First-principles data

## tetragonal ZnMgS<sub>2</sub> [I-42d], +3% uniaxial strain parallel to [110]
PET-OMat-S (machine-learned potential) results
remark: without LO-TO splitting
highest zone-center phonon frequency: 329 cm⁻¹